{"compound": "AuCrSe2", "space_group": "R-3m, no. 166", "method": "r²SCAN", "m_e* (DOS) [m0]": 2.2, "effective density of states in the conduction band at 300 K [cm^-3]": 8.4e+19, "gap to the next-higher conduction band in the same spin channel [eV]": 0.67, "effective mass of a hole (m*_h) [m0]": 0.55, "effective hole mass for density of states calculations [m0]": 0.89, "effective valence band density of states (300 K) [cm^-3]": 2.1e+19}
{"compound": "Ba(BF4)F", "space_group": "Pmn21, no. 31", "method": "r²SCAN", "m_e* (DOS) [m0]": 0.60, "effective density of states in the conduction band at 300 K [cm^-3]": 1.2e+19, "CB1–CB2 separation [eV]": 0.53, "effective mass of a hole (m*_h) [m0]": 18, "effective hole mass for density of states calculations [m0]": 27, "effective valence band density of states (300 K) [cm^-3]": 3.4e+21}
{"compound": "Na3Mg2RuO6", "space_group": "C2/m, no. 12", "method": "r²SCAN", "m_e* (DOS) [m0]": 12, "effective density of states in the conduction band at 300 K [cm^-3]": 1e+21, "gap to the next-higher conduction band in the same spin channel [eV]": 0.02, "effective mass of a hole (m*_h) [m0]": 3.9, "effective hole mass for density of states calculations [m0]": 4.4, "effective valence band density of states (300 K) [cm^-3]": 2.3e+20}
{"compound": "RbNa2CrH6", "space_group": "Pnnm, no. 58", "method": "r²SCAN", "m_e* (DOS) [m0]": 0.47, "effective density of states in the conduction band at 300 K [cm^-3]": 8.2e+18, "gap to the next-higher conduction band in the same spin channel [eV]": 0.55, "spin splitting between the conduction band edges [eV]": 0.61, "effective hole mass for density of states calculations [m0]": 30, "effective valence band density of states (300 K) [cm^-3]": 4.1e+21}